Calculated properties

[r2SCAN] Heusler Ni2ZrGa (Fm-3m), (100) surface, ending in half a plane of Ni over ZrGa: average surface stress (f_xx + f_yy)/2 (positive in tension) = 3.3 N/m
[r2SCAN] ZrCuSiP (100) (P4/nmm), ZrCuSiP-terminated, with ZrCuSiP beneath: average surface stress (f_xx + f_yy)/2 (positive in tension) = 1.0 N/m
[r2SCAN] MoAl12 (211) (Im-3), terminated by half a layer of Al, with Al beneath: average surface stress (f_xx + f_yy)/2 (positive in tension) = 0.6 N/m
[r2SCAN] DyRu2SiC (Cmcm), (112) surface, ending in Ru over Si: average surface stress (f_xx + f_yy)/2 (positive in tension) = 1.9 N/m